Calculated properties

[r²SCAN+U] Bi7Ni4AsO24 (Cmme): theoretical energy gap = 0.0 eV
[r2SCAN meta-GGA] Zr35TaReAl17C18 (P3m1): density = 5.69 g/cm^3, signed distance to the hull of all other phases (positive above) = 82 meV per atom, cohesive energy (E_coh) = 6.44 eV per atom, D(E_F) = 0.39 per eV per atom